{"compound": "(101) surface of α-cristobalite SiO2 with 4.9 Q³ silanols/nm²", "system": "band of the bend of OH bonded to Si (mixed with the Si-O stretch of OH bonded to Si; motion of the slab's own bonds; the 3rd highest in wavenumber of 3 such; 2 modes per cell) at the reacting site before the step Hf-O-H* + TiCl4 → Hf-O-TiCl3* + HCl (earlier: HfCl4 binds at O-H and loses Cl as HCl, then H2O replaces the grafted group's Cl with OH, releasing HCl (three times)), cell covering 1.6 square nanometres", "method": "GGA-PBEsol", "remark": "not checked against measurements; rough, from few k-points", "IIR per cell (in-plane, x + y) [km/mol]": 250}